First-principles data

At the HSE06 + spin-orbit coupling level, InGa4Sb5 (space group R3m) shows a Seebeck coefficient S of the undoped material at 300 K of -312 μV K⁻¹, a Seebeck coefficient S of the undoped material at 600 K of -196 μV K⁻¹ and a Seebeck coefficient S of the undoped material at 900 K of -190 μV K⁻¹.

At the r2SCAN+rVV10 level, Y2Te3 (space group Fddd) (at 600 K) shows a median heat-carrier MFP of 35 nm, a median speed of heat-carrying phonons of 1.7 km s⁻¹ and a median τ$_{ph}$ (heat carriers) of 16 ps.